First-principles data

rev-vdW-DF2 predicts that Ti₃Se₄Te₂ in #156 (under 3 GPa pressure) has a cell volume per atom of 22.5 Å3/atom.
DFT-r2SCAN gives NbWO₄ in #65 a mean density of states in a window of roughly ±0.2 eV centred on EF of 0.478 states/eV per atom.
DFT-HSE06 gives BaMg₂AsBi in #156 a cell volume per atom of 30.4 Å3/atom.
DFT-HSE06 gives InGa₃Al₄N₈ in #156 (under uniaxial strain of +0.75% in the [0001] direction) a cell volume per atom of 11.4 Å3/atom.
MACE-MPA-0 (machine-learned potential) predicts that VWAl in #156 has a cell volume per atom of 14.7 Å3/atom.
DFT-r2SCAN gives RuCu₅ in #123 a mean density of states in a window of roughly ±0.2 eV centred on EF of 0.590 states/eV per atom.
r2SCAN+rVV10+SOC predicts that 1T-NbSe₂ (uniaxial ε_[11̄00] = +2.4%, ε⊥ = 0) has a mean density of states in a window of roughly ±0.2 eV centred on EF of 0.638 states/eV per atom and an average Fermi velocity of 4.281 10⁵ m/s.
WC predicts that ZnHg₄S₂Se₃ in #44 has a calculated bandgap energy of 0.00 eV.
DFT-PBEsol gives CaFe₂BiO₆ in #146 (FM) a magnetic moment per atom of 0.63 μ_B/atom.
DFT-r2SCAN predicts that Pd₂CuAl in #123 has a mean density of states in a window of roughly ±0.2 eV centred on EF of 0.188 states/eV per atom and an average Fermi velocity of 7.003 10⁵ m/s.
DFT (LDA) predicts that Cs₃TaS₄ in #121 has a me* of 0.74 m_0.
PET-OMAD-S (machine-learned potential) predicts that Hf₂Nb₂B₃ in #12 (+1% (001) biaxial strain) has a cell volume per atom of 14.8 Å3/atom.
DFT-PBEsol gives Fe₃C₂ in #63 a magnetic moment per atom of 0.76 μ_B/atom.
DFT-HSE06 gives Cd3PbS4 in Pm-3m a cell volume per atom of 21.9 Å3/atom.
DFT-PBEsol gives La6GeAs2 in Amm2 (remark: doubtful: it relaxed to a cell whose proportions differ from the given one's by over 8%) a mean density of states in a window of roughly ±0.2 eV centred on EF of 1.153 states/eV per atom.
r2SCAN+D3(BJ) predicts that WPtS₂Se₂ in #8 has a mass per unit volume of 8.231 g cm⁻³, an average nearest-neighbor distance of 2.406 Å, a lattice parameter a of 13.09 Å, a lattice parameter b of 3.393 Å, a unit cell dimension c of 6.102 Å and a conventional unit cell angle β of 116.5 °.
r2SCAN+rVV10 gives HfTiCr₄ in #51 (under uniaxial strain of -4.5% in the [100] direction) a calculated bandgap energy of 0.00 eV.
SCAN+rVV10 predicts that WFe3Si2 in P4/mmm has a cell volume per atom of 10.9 Å3/atom.
DFT-HSE06 predicts that Ge₂SnS₂Te in #164 has a calculated lowest direct band-gap energy E_dir of 0.230 eV.
DFT-HSE06 gives CaO₂ in #139 (under 4 GPa pressure) a calculated bandgap energy of 4.92 eV.
DFT-r2SCAN predicts that Au3Sn in Fm-3m has a cell volume per atom of 19.3 Å3/atom.
DFT-PBEsol gives Pb₄ZnS₄Te in #87 (remark: doubtful: the gap is so narrow that the bands may be inverted) a hole effective mass mh* harmonically averaged over directions of 0.369 m_0.
HSE06+D3 gives C₁₄H₁₂O₈S₄ in #2 (+1% (001) biaxial strain) a calculated bandgap energy of 1.78 eV.
DFT (LDA) predicts that Mg₃YTe₄ in #65 has a reflectance R at λ = 589 nm of 26.24 %, a refractive index at 589 nm of 3.072, a 589 nm extinction coefficient of 0.281, a refractive index at 193 nm of 1.168 and a 193 nm extinction coefficient of 2.358.